We ran r2SCAN on Pd2Si (P-62m) and found that its lattice constant a is 6.471 Å, its lattice constant c is 3.501 Å, its density is 9.454 g/cm³, its mean distance to the nearest neighbour is 2.461 Å and its mean distance from Pd to its 4 nearest neighbours is 2.527 Å. As measured, it has a = 6.496 Å (Fe2P type (C22), Pd-rich limit) and a density of 9.46 g/cm³ (hexagonal, large cell).
We ran PET-OMat-S (machine-learned potential) on a neutral Vac$_{\mathrm{Ga}}$ center (site 2 of 4) in In$_2$Ga$_4$P$_5$Sb (Cm) (36-atom cell, from the pure elements) and found that its defect formation energy is 3.74 eV.
We ran HSE06 on a (001)-oriented TiIn surface (Pmma) (10.2 Å film) and found that its density of states within about 0.2 eV of the Fermi level is 0.872 states/eV per atom.
When a (110)-oriented BeGeSb$_2$ surface (I-42d) (10.3 Å film) is calculated with PBEsol, the surface energy is 0.79 J/m2.
We ran PBEsol on Y$_4$NiPd$_{15}$P$_8$ (C2) and found that its density of states within about 0.4 eV of the Fermi level is 0.422 states/eV per atom.
We ran rev-vdW-DF2 on an atomically thin sheet of manganous bromide (MnBr$_2$) (P6$_3$mc) (1 layer) and found that its net moment is 1.67 μB/atom.
We ran r2SCAN on an I$_{\mathrm{Br}}$ center in NaCaClBr$_2$ (Cmcm) (1 in 12) and found that its theoretical widest gap near the Fermi level is 4.708 eV and its theoretical gap between filled and empty levels is 4.708 eV.
When a (110)-oriented Pb$_2$SSe surface (I4$_1$/amd) (4.2 Å film) is calculated with r2SCAN, the mean distance to the nearest neighbour is 2.741 Å, the distance between the film's outermost nuclei is 2.040 Å and the shortest distance between two atoms is 2.710 Å.
When Mg$_{16}$C$_{16}$GeN$_{31}$ (R3m) is calculated with PBEsol, the largest spin moment on one atom is 0.086 μB.
We ran PBEsol on Pd$_2$Au$_2$AgCu$_2$ (C2/m) and found that its energy of formation is -0.08 eV/atom.
We ran r2SCAN on a (0001)-oriented Ti$_3$W$_4$ surface (R-3m) (19.0 Å film) and found that its density of states within about 0.2 eV of the Fermi level is 0.773 states/eV per atom.
We ran r2SCAN on Co$_3$Pt$_3$Ni (R3m) and found that its density of states within about 0.2 eV of the Fermi level is 0.926 states/eV per atom, its spin polarisation near the Fermi level is -63.76 % and its largest spin moment on one atom is 2.130 μB.
We ran r2SCAN on a neutral In vacancy in Zr4InGeN2 (P-6m2) (32-atom cell) and found that its mean outward shift of the defect site's first shell of neighbours is -0.013 Å and its largest shift of a host atom is 0.081 Å.
We ran HSE06 on zinc monoselenide (ZnSe) (P4$_2$/mnm) and found that its lattice constant a is 6.934 Å, its lattice constant c is 4.048 Å, its density is 4.926 g/cm³, its mean distance to the nearest neighbour is 2.443 Å and its mean distance from Zn to its 4 nearest neighbours is 2.472 Å. Experiment gives ZnSe (cubic, F-43m) a density of 5.264 g/cm³ (single crystal, 300 K).
When a (11-20)-oriented MgSc$_2$MnO$_6$ surface (R-3) (5.3 Å film) is calculated with HSE06, the largest spin moment on one atom is 2.650 μB.
We ran HSE06 on FeBi$_2$F$_8$ (C2/m) and found that its lattice constant a is 9.990 Å, its lattice constant b is 7.340 Å, its lattice constant c is 4.767 Å, its density is 6.324 g/cm³, its mean distance to the nearest neighbour is 2.107 Å and its mean distance from Bi to its 8 nearest neighbours is 2.413 Å.
When a neutral Vac$_{\mathrm{N}}$ center (site 6 of 6) in Hf$_6$ZrCN$_6$ (R3m) (42-atom cell) is calculated with r2SCAN, the density of states within about 0.4 eV of the Fermi level is 0.279 states/eV per atom.
We ran HISS on a neutral Vac$_{\mathrm{Cl}}$ center in a sheet of cobaltic chloride (CoCl$_3$) (32-atom cell) (remark: doubtful) and found that its electron affinity is 7.22 eV.
When a (001)-oriented NaGaAs surface (C2/m) (7.1 Å film) is calculated with HISS, the theoretical smallest direct gap is 1.602 eV.
When the (001) surface of Ag4Cu5 (P-1) (17.5 Å film) is calculated with EV93, the work function is 3.50 eV.
When a Sr$_{\mathrm{La}}$ center in La$_2$RhPt$_3$Si$_4$ (C222) (1 in 6) is calculated with MACE-MPA-0 (machine-learned potential), the substitution energy is 1.07 eV.
When Y$_3$AlO (Pm-3m) is calculated with LDA, the density of states within about 0.4 eV of the Fermi level is 0.577 states/eV per atom.
We ran r2SCAN on a neutral Cu$_{\mathrm{Ti}}$ center (site 2 of 3) in Ti$_5$CuAl$_4$ (P4/mmm) (40-atom cell, from the pure elements) and found that its defect formation energy is 0.81 eV.
We ran PET-MAD-S 1.6 (machine-learned potential) on a neutral Vac$_{\mathrm{Sr}}$ center (8-fold site) in Sr$_2$AlGeAs (P-1) (30-atom cell, from the pure elements) and found that its defect formation energy is 3.77 eV.
When a (010)-oriented Pd$_7$In$_3$ surface (C2/m) (8.2 Å film) is calculated with r2SCAN, the mean distance to the nearest neighbour is 2.727 Å, the distance between the film's outermost nuclei is 6.395 Å and the shortest distance between two atoms is 2.671 Å.
When a (100)-oriented Hf$_2$IrCo$_2$ surface (P4/mbm) (9.9 Å film) is calculated with r2SCAN, the spin polarisation near the Fermi level is 2.78 % and the largest spin moment on one atom is 2.047 μB.
When a (100)-oriented AuAl surface (Pnma) (15.5 Å film) is calculated with PBEsol, the surface energy is 1.28 J/m2.
We ran MS-PBEl on the (11-20) surface of In3AlN3P (P3m1) (8.9 Å film) and found that its ionization energy is 4.66 eV.
We ran r2SCAN+D3(BJ) on a Te$_{\mathrm{Se}}$ center (next to 3 Hf) in Hf$_3$ZrS$_4$Se$_4$ (P2/m) (1 in 8) and found that its theoretical widest gap near the Fermi level is 0.459 eV and its theoretical gap between filled and empty levels is 0.459 eV.
We ran PET-OMat-S (machine-learned potential) on B1 yttrium monoantimonide and found that its longitudinal speed of sound in a polycrystal is 4.164 km/s, its transverse speed of sound in a polycrystal is 2.309 km/s and its elastic Debye temperature is 246.8 K.
When a neutral Mo vacancy (site 4 of 4) in Mo4SSe6Te (Pm) (24-atom cell) is calculated with PBEsol+DMFT, the largest lasting moment of a d shell in the paramagnet is 0.137 μB and the largest instantaneous moment of a d shell is 1.778 μB.
When a neutral Cl interstitial in AlSCl (P21/m) (48-atom cell) is calculated with r2SCAN+D3(BJ) (remark: doubtful), the net spin moment of the cell is 0.000 μB and the largest spin moment on one atom is 0.000 μB.